DFT-HSE06 predicts that monoclinic C10H22O2 in No. 14 has a theoretical minimum direct band gap of 7.59 eV and a theoretical energy gap including spin-orbit interaction of 7.51 eV.

r2SCAN+U predicts that monoclinic FeMgCa2Si4O12 in No. 5 has a maximum local spin magnetic moment μ_spin within a sphere of 3.47 Bohr magnetons.

r2SCAN+U+rVV10 shifted to the HSE06 gap predicts that tetragonal thallium manganese chloride (Tl4Mn3Cl10) in No. 139 has an index of refraction at 589 nm for light polarized perpendicular to the c-axis of 2.02 and a refractive index nc at 589 nm of 2.03.

DFT-r2SCAN predicts that hexagonal nickel germanide (NiGe) in No. 194 has a L* of 81, a CIELAB a* of -6, a yellowness (b*) of 5 and a CIELAB chroma C* of 8.

DFT-r2SCAN predicts that orthorhombic V2CoGa intermetallic in No. 71 has a ΔHf of -0.23 eV per atom.

DFT-r2SCAN gives cubic promethium rhodium telluride (PmRhTe) in No. 216 a shortest Pm–Rh bond length of 2.86 Å and a shortest Rh–Te bond length of 2.86 Å.

DFT-r2SCAN predicts that AgPd2(PO4)2 in Fddd has a V/N of 11.8 Å3/atom.

DFT-r2SCAN predicts that orthorhombic CaLaNi10 intermetallic in No. 47 has a spontaneous magnetization of 0.30 T and a spin polarization ratio at the Fermi level of -60 %.

DFT-r2SCAN predicts that tetragonal Nb6PtGa intermetallic in No. 139 has a ρλ along the worst axis of 14.8 ×10⁻¹⁶ Ω m².

DFT-r2SCAN gives tetragonal V7Sn intermetallic in No. 139 an unscreened plasma frequency of 3.00 eV, a r.m.s. Fermi speed of 2.33 ×10⁵ m/s, a λ × ρ0 of 14.0 ×10⁻¹⁶ Ω m², a minimum plasma energy ħω_p of 2.28 eV, a plasma frequency along the direction where it is highest of 3.31 eV and a ρ × λ (best axis) of 11.7 ×10⁻¹⁶ Ω m².

DFT-r2SCAN gives hexagonal manganese aluminum silicide (MnAl2Si) in No. 194 a L* of 68, a CIELAB a* of 2, a yellowness (b*) of -4 and a CIELAB chroma C* of 5.

DFT-r2SCAN gives tetragonal LaPd2Al2 intermetallic in No. 129 a ΔHf of -0.89 eV per atom.

r2SCAN+U+rVV10 predicts that cubic potassium chromium chloride (K2CrCl6) in No. 225 has a spontaneous magnetization of 0.11 T and a spin polarization ratio at the Fermi level of 58 %.

DFT-r2SCAN gives orthorhombic Zr2Rh5Sn intermetallic in No. 55 an imaginary part of the interband dielectric function at 0.5 eV of 32, an imaginary part of the interband dielectric function at 0.75 eV of 22, an imaginary part of the interband dielectric function at 1 eV of 24, an imaginary part of the interband dielectric function at 1.25 eV of 27, an imaginary part of the interband dielectric function at 1.5 eV of 25 and an imaginary part of the interband dielectric function at 2 eV of 32.

DFT-r2SCAN gives orthorhombic Zr6IrCu5 intermetallic in No. 65 a V/N of 17.4 Å3/atom.

DFT-HSE06 predicts that RbYVCl6 in P-31c has a max abs(m) in V atomic spheres of 2.51 Bohr magnetons.

r2SCAN+rVV10 predicts that monoclinic YPrNBr3 in No. 12 has a ΔHf of -2.11 eV per atom.

DFT-r2SCAN gives monoclinic AgAuZn4 intermetallic in No. 12 an electric field gradient Vzz at Ag of -5.19 ×10²¹ V/m² and a quadrupole asymmetry parameter for silver of 0.55.

r2SCAN+rVV10 predicts that hexagonal palladium indium antimonide (PdIn6Sb2) in No. 189 has an unscreened plasma frequency of 4.94 eV, a r.m.s. Fermi speed of 8.14 ×10⁵ m/s, a λ × ρ0 of 17.3 ×10⁻¹⁶ Ω m², a minimum plasma energy ħω_p of 4.71 eV, a plasma frequency along the direction where it is highest of 5.05 eV and a ρ × λ (best axis) of 16.9 ×10⁻¹⁶ Ω m².

DFT-r2SCAN predicts that Ca4Pd3Si in Pmm2 has an imaginary part of the interband dielectric function at 3 eV of 7.3 and an imaginary part of the interband dielectric function at 5 eV of 4.3.

DFT-HSE06 gives orthorhombic calcium magnesium technetium nitride (CaMg2TcN4) in No. 31 a max abs(m) in Tc atomic spheres of 0.47 Bohr magnetons.

DFT-r2SCAN predicts that orthorhombic lithium palladium selenide (Li2PdSe2) in No. 36 has a ΔHf of -0.94 eV per atom.

DFT-r2SCAN predicts that monoclinic BiTeO3F in No. 11 has an effective mass mn* for electrons 9° away from [101] of 0.71 m_0, a b-axis electron effective mass of 1.2 m_0 and an effective electron mass at 24° to the a* axis of 2.6 m_0.

r2SCAN+rVV10 gives triclinic C12H9NO4 in No. 2 a nitrogen 2p occupation number per atom of 3.6 and a centroid of the occupied N 2p PDOS (E_VBM = 0) of -5.67 eV.